Computed values

[transition-state theory on r²SCAN+rVV10] methylated a-SiO2 representing SiOCH, with surface densities of 2.8 nm⁻² for Si-CH3 and 1.4 nm⁻² for OH, reaction O-H* + SiH2I2 → O-SiHI2* + H2, 1.45 nm² slab cell, gas phase at 10 Pa (remark: this method missed its lab check on sticking probabilities; one patch of a glass that a learned potential made; the slab may have a lower form; with estimated vibrations): base-10 logarithm of the per-site net rate in s⁻¹ at 150 °C, assuming no competing reactions = -12.3, base-10 logarithm of the per-site net rate in s⁻¹ at 250 °C, assuming no competing reactions = -10.3, base-10 logarithm of the per-site net rate in s⁻¹ at 350 °C, assuming no competing reactions = -8.9, base-10 logarithm of the per-site net rate in s⁻¹ at 450 °C, assuming no competing reactions = -7.9
[transition-state theory on rev-vdW-DF2//r²SCAN+rVV10] a-Al2O3 with an OH site density of 7.2 sites/nm², reaction O-[C4H12NSi]* + Hf(NMe2)4 → O-Hf(NMe2)3* + [C4H12NSi]NMe2 (Hf(NMe2)4 = tetrakis(dimethylamido)hafnium) at a full inhibitor layer of bis(dimethylamino)dimethylsilane (bound by SiMe2(NMe2)2 + H* → SiC4H12N* + C2H7N; 1.8 per nm²), 1.11 nm² slab cell, gas phase at 10 Pa (remark: not checked against measurements; from a constrained structure, not a true saddle; one patch of a glass that a learned potential made; the slab has a lower form; with estimated vibrations): base-10 logarithm of the per-site net rate in s⁻¹ at 150 °C, assuming no competing reactions = -28.6, base-10 logarithm of the per-site net rate in s⁻¹ at 250 °C, assuming no competing reactions = -24.5, base-10 logarithm of the per-site net rate in s⁻¹ at 350 °C, assuming no competing reactions = -21.7
[transition-state theory on HSE06-D3(BJ)//r²SCAN+rVV10] OH-covered Cu2O(100) (5.6 bridging OH per nm²), a model for native Cu oxide, reaction Ru(tmm)(CO)3 → Ru(tmm)(CO)2* + CO (Ru(tmm)(CO)3 = tricarbonyl(trimethylenemethane)ruthenium) at a full inhibitor layer of bis(dimethylamino)dimethylsilane (bound by SiMe2(NMe2)2 + H* → SiC4H12N* + C2H7N; 1.4 per nm²), less one molecule per cell,, 1.43 nm² slab cell, gas phase at 10 Pa (remark: not checked against measurements; an unconfirmed saddle; with estimated vibrations): base-10 logarithm of the per-site net rate in s⁻¹ at 150 °C, assuming no competing reactions = -10.6, base-10 logarithm of the per-site net rate in s⁻¹ at 250 °C, assuming no competing reactions = -8.7, base-10 logarithm of the per-site net rate in s⁻¹ at 350 °C, assuming no competing reactions = -7.4
[transition-state theory on rev-vdW-DF2//r²SCAN+rVV10] amorphous MoO3 slab with a surface OH density of 4.1 per nm², modeling the native oxide on molybdenum, reaction C4H9S* → C4H8 + SH* at a full inhibitor layer of butanethiol (bound by BuSH + OH* → C4H9S* + H2O; 4.1 per nm²), 1.46 nm² of surface per supercell (remark: r2SCAN+rVV10 missed its lab check on layers' densities and losses; its electronic state is in doubt; may be too low, as electrons probably enter the slab's coarsely sampled conduction band; one patch of a glass that a learned potential made; the loss may only thin the layer): base-10 logarithm of the per-site net rate in s⁻¹ at 150 °C, assuming no competing reactions = -9.0, base-10 logarithm of the per-site net rate in s⁻¹ at 250 °C, assuming no competing reactions = -4.7, base-10 logarithm of the per-site net rate in s⁻¹ at 350 °C, assuming no competing reactions = -1.7, base-10 logarithm of the per-site net rate in s⁻¹ at 450 °C, assuming no competing reactions = 0.4
[transition-state theory on rev-vdW-DF2//r²SCAN+rVV10] clean Ru(0001), reaction [C4H8O3P]H* + RuO4 → [C4H8O3P]ORuO2(OH)* at a full inhibitor layer of butylphosphonic acid (bound by BuPO3H2 → PC4H10O3* + ½ H2; 5.7 per nm²), 1.57 nm² slab cell, gas phase at 10 Pa (remark: not checked against measurements; each molecule is taken to wait as the bound ion; the adsorbed precursor is ionized, so this holds only at about one per cell; the reference layer relaxed to a lower form; with estimated vibrations): base-10 logarithm of the per-site net rate in s⁻¹ at 150 °C, assuming no competing reactions = -5.2, base-10 logarithm of the per-site net rate in s⁻¹ at 250 °C, assuming no competing reactions = -4.1, base-10 logarithm of the per-site net rate in s⁻¹ at 350 °C, assuming no competing reactions = -3.5
[transition-state theory on optB88-vdW//r²SCAN+rVV10] clean W(110), reaction SiH3(NiPr2) → SiH3* + NiPr2* (SiH3(NiPr2) = (diisopropylamino)silane) at a full inhibitor layer of butanethiol (bound by BuSH → C4H9* + S* + ½ H2; 2.7 per nm²), 1.48 nm² slab cell, gas phase at 10 Pa (remark: not checked against measurements; an unconfirmed saddle; the inhibitors move aside, over an unknown barrier; the product can fall back, so it assumes a further step that takes 1 s; with estimated vibrations): base-10 logarithm of the per-site net rate in s⁻¹ at 150 °C, assuming no competing reactions = -20.5, base-10 logarithm of the per-site net rate in s⁻¹ at 250 °C, assuming no competing reactions = -17.2, base-10 logarithm of the per-site net rate in s⁻¹ at 350 °C, assuming no competing reactions = -16.7
[transition-state theory on optB88-vdW//r²SCAN+rVV10] a-HfO2 with an OH site density of 6.7 sites/nm², reaction O-H* + Hf(MeCp)2Me(OMe) → O-Hf(MeCp)2(OMe)* + CH4 (Hf(MeCp)2Me(OMe) = methoxo(methyl)bis(methylcyclopentadienyl)hafnium) at a full inhibitor layer of (dimethylamino)trimethylsilane (bound by SiMe3(NMe2) + H* → SiC3H9* + C2H7N; 2.5 per nm²), 1.19 nm² slab cell, gas phase at 10 Pa (remark: not checked against measurements; a spectator ligand has slipped on or left its metal; a surface atom is drawn up, over an unknown barrier; one patch of a glass that a learned potential made; with estimated vibrations): base-10 logarithm of the per-site net rate in s⁻¹ at 150 °C, assuming no competing reactions = -21.7, base-10 logarithm of the per-site net rate in s⁻¹ at 250 °C, assuming no competing reactions = -18.5, base-10 logarithm of the per-site net rate in s⁻¹ at 350 °C, assuming no competing reactions = -16.3
[transition-state theory on r²SCAN+rVV10] bare Cu(111), reaction [C6H6N]* + HfCpCl3 → Cl* + [C6H6N]Hf(C5H5)Cl2 (HfCpCl3 = trichloro(cyclopentadienyl)hafnium) at a full inhibitor layer of aniline (bound by aniline → C6H6N* + ½ H2; 5.4 per nm²), less one molecule per cell,, 1.48 nm² cell, gas at 10 Pa (remark: not checked against measurements; a lower path may exist; with estimated vibrations): base-10 logarithm of the per-site net rate in s⁻¹ at 150 °C, assuming no competing reactions = -26.4, base-10 logarithm of the per-site net rate in s⁻¹ at 250 °C, assuming no competing reactions = -21.6, base-10 logarithm of the per-site net rate in s⁻¹ at 350 °C, assuming no competing reactions = -18.3
[transition-state theory on rev-vdW-DF2//r²SCAN+rVV10] clean Mo(110), reaction HfCl4 → HfCl3* + Cl* at a full inhibitor layer of acetic acid (bound by AcOH → C2H3O* + O* + ½ H2; 3.9 per nm²), less one molecule per cell,, 1.54 nm² slab cell, gas phase at 10 Pa (remark: not checked against measurements; from a constrained structure, not a true saddle; the product can fall back, so it assumes a further step that takes 1 s; with estimated vibrations): base-10 logarithm of the per-site net rate in s⁻¹ at 150 °C, assuming no competing reactions = 2.6, base-10 logarithm of the per-site net rate in s⁻¹ at 250 °C, assuming no competing reactions = 2.1, base-10 logarithm of the per-site net rate in s⁻¹ at 350 °C, assuming no competing reactions = 1.8
[transition-state theory on rev-vdW-DF2//r²SCAN+rVV10] a-Si3N4 slab terminated by NH2 (4.3 nm⁻²) and NH (4.3 nm⁻²), reaction WCl5 → WCl5* (in which the surface's Si-N bond parts), 1.16 nm² slab cell, gas phase at 10 Pa (remark: this method missed its lab check on sticking probabilities; includes a surface proton's move; its edge-sharing tetrahedra may be unusually reactive; one patch of a glass that a learned potential made; the product can fall back, so it assumes a further step that takes 1 s; the slab has a lower form; with estimated vibrations): base-10 logarithm of the per-site net rate in s⁻¹ at 150 °C, assuming no competing reactions = -6.3, base-10 logarithm of the per-site net rate in s⁻¹ at 250 °C, assuming no competing reactions = -5.2, base-10 logarithm of the per-site net rate in s⁻¹ at 350 °C, assuming no competing reactions = -4.4, base-10 logarithm of the per-site net rate in s⁻¹ at 450 °C, assuming no competing reactions = -4.8
[transition-state theory on optB88-vdW//r²SCAN+rVV10] hydroxylated m-ZrO2(-111) slab carrying 4.5 bridging OH per nm², reaction O-H* + MoO2Cl2 → O-MoO2Cl* + HCl, 1.33 nm² slab cell, gas phase at 10 Pa (remark: r2SCAN+rVV10 missed its lab check on sticking probabilities; a higher saddle may lie on the way; includes a rearrangement of the surface; the saddle covers only part of the step): base-10 logarithm of the per-site net rate in s⁻¹ at 150 °C, assuming no competing reactions = 4.3, base-10 logarithm of the per-site net rate in s⁻¹ at 250 °C, assuming no competing reactions = 4.2, base-10 logarithm of the per-site net rate in s⁻¹ at 350 °C, assuming no competing reactions = 4.2, base-10 logarithm of the per-site net rate in s⁻¹ at 450 °C, assuming no competing reactions = 4.1
[transition-state theory on r²SCAN+rVV10] a-Ta2O5 with an OH site density of 4.7 sites/nm², reaction O-[C4H12NSi]* + HfCl4 → O-HfCl3* + [C4H12NSi]Cl at a full inhibitor layer of bis(dimethylamino)dimethylsilane (bound by SiMe2(NMe2)2 + H* → SiC4H12N* + C2H7N; 3.1 per nm²), 1.27 nm² slab cell, gas phase at 10 Pa (remark: not checked against measurements; one patch of a glass that a learned potential made; the slab has a lower form; with estimated vibrations): base-10 logarithm of the per-site net rate in s⁻¹ at 150 °C, assuming no competing reactions = -16.3, base-10 logarithm of the per-site net rate in s⁻¹ at 250 °C, assuming no competing reactions = -13.6, base-10 logarithm of the per-site net rate in s⁻¹ at 350 °C, assuming no competing reactions = -11.7
[transition-state theory on r²SCAN+rVV10] clean TiN(100), reaction [C4H10O3P]* + Mo(PhEt)2 → [C4H10O3P]Mo(PhEt)* + PhEt (Mo(PhEt)2 = bis(ethylbenzene)molybdenum) at a full inhibitor layer of butylphosphonic acid (bound by BuPO3H2 → PC4H10O3* + ½ H2; 5.6 per nm²), 1.78 nm² slab cell, gas phase at 10 Pa (remark: not checked against measurements; from a constrained structure, not a true saddle; the final products' energy is unknown; with estimated vibrations): base-10 logarithm of the per-site net rate in s⁻¹ at 150 °C, assuming no competing reactions = -98.3, base-10 logarithm of the per-site net rate in s⁻¹ at 250 °C, assuming no competing reactions = -79.8, base-10 logarithm of the per-site net rate in s⁻¹ at 350 °C, assuming no competing reactions = -67.3
[transition-state theory on rev-vdW-DF2//r²SCAN+rVV10] clean Co(0001), reaction MoO2Br2 → MoO2Br* + Br*, 0.84 nm² slab cell, gas phase at 10 Pa (remark: this method missed its lab check on sticking probabilities; the adsorbed molecule has a nearly broken bond; the product can fall back, so it assumes a further step that takes 1 s): base-10 logarithm of the per-site net rate in s⁻¹ at 150 °C, assuming no competing reactions = 3.2, base-10 logarithm of the per-site net rate in s⁻¹ at 250 °C, assuming no competing reactions = 2.5, base-10 logarithm of the per-site net rate in s⁻¹ at 350 °C, assuming no competing reactions = 2.1, base-10 logarithm of the per-site net rate in s⁻¹ at 450 °C, assuming no competing reactions = 1.7
[transition-state theory on rev-vdW-DF2//r²SCAN+rVV10] amorphous WO3 with 4.1 OH per nm² (a model of tungsten's native oxide), reaction [C2H3O2]* + HfCl4 → Cl* + [C2H3O2]HfCl3 at a full inhibitor layer of acetic acid (bound by AcOH + OH* → C2H3O2* + H2O; 3.4 per nm²), less one molecule per cell,, 1.46 nm² cell, gas at 10 Pa (remark: not checked against measurements; a structure isn't fully relaxed; from a constrained structure, not a true saddle; in the adsorbed product the ligand only bridges to the surface; one patch of a glass that a learned potential made; with estimated vibrations): base-10 logarithm of the per-site net rate in s⁻¹ at 150 °C, assuming no competing reactions = -3.1, base-10 logarithm of the per-site net rate in s⁻¹ at 250 °C, assuming no competing reactions = -2.1, base-10 logarithm of the per-site net rate in s⁻¹ at 350 °C, assuming no competing reactions = -1.7
[transition-state theory on rev-vdW-DF2//r²SCAN+rVV10] bare Pt(111), reaction HfCp2Cl2 → Hf(C5H5)Cl2* + C5H5* (HfCp2Cl2 = dichlorobis(cyclopentadienyl)hafnium), 1.07 nm² cell, gas at 10 Pa (remark: this method missed its lab check on sticking probabilities; a lower, reacted state exists; its electronic state is in doubt; the saddle covers only part of the step; the saddle may be that of another motion; with estimated vibrations): base-10 logarithm of the per-site net rate in s⁻¹ at 150 °C, assuming no competing reactions = 4.1, base-10 logarithm of the per-site net rate in s⁻¹ at 250 °C, assuming no competing reactions = 4.1, base-10 logarithm of the per-site net rate in s⁻¹ at 350 °C, assuming no competing reactions = 4.0, base-10 logarithm of the per-site net rate in s⁻¹ at 450 °C, assuming no competing reactions = 3.8